Simulation summary

crystal  symmetry  case  theory  result
monoclinic GeSi2N4  Cc, monoclinic  +1.6% [100] uniaxial strain  DFT (PBE)  maximum distance from Si to its first-shell neighbors 1.791 angstrom; mean lateral strain ε_lat -0.556 %
GeSiO4  P21/c  -0.75% uniaxial strain along [001]  DFT (PBEsol)  maximum distance from Si to its first-shell neighbors 1.837 angstrom; mean lateral strain ε_lat 0.211 %
alpha-ZrSi  Pnma  -0.8% biaxial strain in the (001) plane  DFT (PBEsol)  maximum distance from Si to its first-shell neighbors 2.894 angstrom; lattice strain perpendicular to the (001) planes 0.409 %
orthorhombic ordered Ge0.5Si2Sn0.5C2  Imm2, orthorhombic  +2% equibiaxial strain in (001)  DFT (PBE)  maximum distance from Si to its first-shell neighbors 1.967 angstrom; lattice strain perpendicular to the (001) planes -1.338 %
monoclinic ordered Ge0.75Si0.25O2  C2, monoclinic  -1% equibiaxial strain in (001)  r2SCAN meta-GGA  maximum distance from Si to its first-shell neighbors 1.623 angstrom; lattice strain perpendicular to the (001) planes 0.393 %
monoclinic ordered Hf0.25Ti0.75Si  Pm, monoclinic  +2% [010] uniaxial strain  DFT (PBE)  maximum distance from Si to its first-shell neighbors 2.840 angstrom; mean lateral strain ε_lat -0.560 %
Ni4SiGe3  Cm  -0.8% uniaxial strain along [100]  DFT (PBEsol)  maximum distance from Si to its first-shell neighbors 2.380 angstrom; mean lateral strain ε_lat 0.214 %
B27 TiSi  -  at a pressure of 10 GPa  DFT (PBE)  maximum distance from Si to its first-shell neighbors 2.711 angstrom; relative volume change -5.909 %
monoclinic ordered Zr0.5Ti0.5Si2  C2/m, monoclinic  -1% equibiaxial strain in (010)  r2SCAN meta-GGA  maximum distance from Si to its first-shell neighbors 2.888 angstrom; lattice strain perpendicular to the (010) planes 0.653 %
Zr2W3Ti3Si8  Pmm2  +1.5% uniaxial strain along [001]  DFT (PBE)  maximum distance from Si to its first-shell neighbors 3.123 angstrom
CeNiSi2  Cmcm  -2% biaxial strain in the (001) plane  DFT (PBE)  maximum distance from Si to its first-shell neighbors 2.406 angstrom; lattice strain perpendicular to the (001) planes 1.362 %
Ni2GeSi  Pmm2  +1.6% uniaxial strain along [100]  DFT (PBE)  maximum distance from Si to its first-shell neighbors 2.777 angstrom; mean lateral strain ε_lat -0.725 %
orthorhombic zirconium molybdenum ruthenium silicide (Zr2MoRu3Si3)  Amm2, orthorhombic  -1% [100] uniaxial strain  r2SCAN meta-GGA  maximum distance from Si to its first-shell neighbors 2.792 angstrom; mean lateral strain ε_lat 0.377 %
orthorhombic titanium platinum palladium silicide (Ti2PtPdSi2)  Pmn21, orthorhombic  -  r2SCAN meta-GGA  maximum distance from Si to its first-shell neighbors 2.769 angstrom
orthorhombic MgSiN2  -  -3% equibiaxial strain in (100)  DFT (PBEsol)  maximum distance from Si to its first-shell neighbors 1.762 angstrom; lattice strain perpendicular to the (100) planes 2.338 %
orthorhombic vanadium titanium silicide (VTiSi2)  Cmmm, orthorhombic  +1.5% [001] uniaxial strain  r2SCAN meta-GGA  maximum distance from Si to its first-shell neighbors 2.877 angstrom; mean lateral strain ε_lat -0.571 %
monoclinic KLaSiS4  P21/m, monoclinic  +2.4% equibiaxial strain in (001)  r2SCAN meta-GGA  maximum distance from Si to its first-shell neighbors 2.132 angstrom; lattice strain perpendicular to the (001) planes -1.361 %
monoclinic Sn4Ge3Si5  Cm, monoclinic  at a pressure of 8 GPa  DFT (PBEsol)  maximum distance from Si to its first-shell neighbors 2.550 angstrom; relative volume change -10.14 %
monoclinic ordered Ge0.75Si1.25C  Pm, monoclinic  +1.6% equibiaxial strain in (100)  r2SCAN meta-GGA  maximum distance from Si to its first-shell neighbors 2.483 angstrom; lattice strain perpendicular to the (100) planes -1.352 %
orthorhombic HfSi2O6  C222, orthorhombic  -  DFT (PBEsol)  maximum distance from Si to its first-shell neighbors 1.625 angstrom
Hf2ZrNiSi4  Pm  +2% uniaxial strain along [010]  r2SCAN meta-GGA  maximum distance from Si to its first-shell neighbors 2.969 angstrom; mean lateral strain ε_lat -0.975 %
orthorhombic ordered Sn0.25Si0.75O2  Pmmm, orthorhombic  +1% equibiaxial strain in (001)  DFT (PBEsol)  maximum distance from Si to its first-shell neighbors 1.923 angstrom; lattice strain perpendicular to the (001) planes -0.248 %
monoclinic iridium cobalt nickel silicide (IrCoNi2Si4)  Pm, monoclinic  -1.5% equibiaxial strain in (001)  DFT (PBEsol)  maximum distance from Si to its first-shell neighbors 2.640 angstrom; lattice strain perpendicular to the (001) planes 1.462 %
monoclinic ordered W0.75Mo0.25Ge0.5Si1.5  C2/m, monoclinic  -3% equibiaxial strain in (100)  r2SCAN meta-GGA  maximum distance from Si to its first-shell neighbors 2.662 angstrom; lattice strain perpendicular to the (100) planes 1.125 %
monoclinic ordered Ge0.625Si0.375  Cm, monoclinic  +4.5% [100] uniaxial strain  DFT (PBEsol)  maximum distance from Si to its first-shell neighbors 2.478 angstrom; mean lateral strain ε_lat -0.724 %
orthorhombic ordered Si1.5Ge0.5C  Imm2, orthorhombic  -  r2SCAN meta-GGA  maximum distance from Si to its first-shell neighbors 1.943 angstrom
Ti2NbVSi4  Pmmm  -3% biaxial strain in the (001) plane  DFT (PBE)  maximum distance from Si to its first-shell neighbors 2.941 angstrom; lattice strain perpendicular to the (001) planes 3.423 %
monoclinic ordered Sn0.5Si0.5O2  P2, monoclinic  +1.2% equibiaxial strain in (100)  DFT (PBEsol)  maximum distance from Si to its first-shell neighbors 1.653 angstrom; lattice strain perpendicular to the (100) planes -0.815 %
monoclinic ordered Sn0.0625Si0.4375Ge0.5  Pm, monoclinic  +2% equibiaxial strain in (100)  DFT (PBEsol)  maximum distance from Si to its first-shell neighbors 2.478 angstrom; lattice strain perpendicular to the (100) planes -1.255 %
open-framework Si (Si24)  -  +1.5% equibiaxial strain in (100)  DFT (PBEsol)  maximum distance from Si to its first-shell neighbors 2.402 angstrom; lattice strain perpendicular to the (100) planes -0.669 %
thortveitite (Sc2Si2O7)  C2/m, monoclinic  +3% equibiaxial strain in (001)  DFT (PBE)  maximum distance from Si to its first-shell neighbors 1.652 angstrom; lattice strain perpendicular to the (001) planes -2.918 %
monoclinic CoNiGeSi  P21/m, monoclinic  +1.5% [001] uniaxial strain  DFT (PBE)  maximum distance from Si to its first-shell neighbors 2.399 angstrom